Computed values

At the DD-RSH-CAM level, an interstitial phosphorus atom in Zn₄SeS₃ (P4̄3m) (atomically ordered alloy) (remark: the guest may have taken a host atom's site) shows a P–S nearest-neighbour bond length for charge +5 of 2.04 angstrom.